Calculated properties

Crystal & Space group & Functional & Lowest optical phonon at the zone centre (negative if imaginary) [cm⁻¹] \\
\hline
Ag2Ga2SSe3 & C2 & HSE06 hybrid DFT & 31.28 \\